First-principles data

3R-NbS$_2$
functional: vdW-DF-cx
near-Fermi-level density of states (DOS, window half-width ≈ 0.2 eV): 0.874 states/eV per atom
average Fermi velocity: 2.490 10⁵ m/s
Drude plasma energy ħω_p averaged over directions: 3.222 eV
Drude plasma frequency for light polarized in the basal plane: 3.664 eV
Drude ħω_p (c-axis component): 2.071 eV
mean ρ$_0$ × λ over crystal directions: 14.29 10⁻¹⁶ Ω m²

B2 TiRu, -0.8% (001) biaxial strain
functional: r2SCAN
near-Fermi-level density of states (DOS, window half-width ≈ 0.2 eV): 0.225 states/eV per atom
average Fermi velocity: 7.550 10⁵ m/s
strain energy per atom: 3.485 meV per atom
average in-plane stress (tensile positive): -4.189 GPa

MoHfS$_4$ in P$\bar{6}$m2, #187
functional: optB88-vdW
remark: doubtful
near-Fermi-level density of states (DOS, window half-width ≈ 0.2 eV): 0.137 states/eV per atom

δ-TiH2 in Fm-3m, at 1.5 GPa
functional: PBE
near-Fermi-level density of states (DOS, window half-width ≈ 0.2 eV): 0.578 states/eV per atom
average Fermi velocity: 1.909 10⁵ m/s
Drude plasma energy ħω_p averaged over directions: 2.880 eV
mean ρ$_0$ × λ over crystal directions: 10.87 10⁻¹⁶ Ω m²

TaW$_2$Mo$_2$C$_5$ in P3m1, #156, under an applied pressure of 4.5 GPa
functional: PBEsol
near-Fermi-level density of states (DOS, window half-width ≈ 0.2 eV): 0.286 states/eV per atom

NiAl2 in I4/mmm, -0.5% biaxial strain in the (001) plane
functional: PBEsol
near-Fermi-level density of states (DOS, window half-width ≈ 0.2 eV): 0.271 states/eV per atom
average Fermi velocity: 7.798 10⁵ m/s
strain energy per atom: 0.303 meV per atom
average in-plane stress (tensile positive): -0.490 GPa

Ta2VTiSi4 in Pmm2, +2.25% shear strain between [010] and [001]
functional: PBEsol
near-Fermi-level density of states (DOS, window half-width ≈ 0.2 eV): 0.470 states/eV per atom
strain energy per atom: 3.076 meV per atom
σ$_{shear}$: 2.983 GPa

MoHfC$_2$ in P$\bar{3}$m1, #164
functional: LDA
near-Fermi-level density of states (DOS, window half-width ≈ 0.2 eV): 0.411 states/eV per atom
average Fermi velocity: 3.297 10⁵ m/s

omega-Ta
functional: rev-vdW-DF2
near-Fermi-level density of states (DOS, window half-width ≈ 0.2 eV): 1.049 states/eV per atom
average Fermi velocity: 4.624 10⁵ m/s

WGa$_3$ in I4/mmm, #139
functional: MS2
near-Fermi-level density of states (DOS, window half-width ≈ 0.2 eV): 0.718 states/eV per atom
average Fermi velocity: 3.593 10⁵ m/s

LiCaIn$_2$ in F$\bar{4}$3m, #216
functional: PW91
near-Fermi-level density of states (DOS, window half-width ≈ 0.2 eV): 0.572 states/eV per atom
average Fermi velocity: 5.778 10⁵ m/s

In$_2$NAs in R3m, #160, +2% [0001] uniaxial strain
functional: r2SCAN
near-Fermi-level density of states (DOS, window half-width ≈ 0.2 eV): 0.141 states/eV per atom
strain energy per atom: 3.386 meV per atom
longitudinal stress in uniaxial tension (+) or compression (−): 2.570 GPa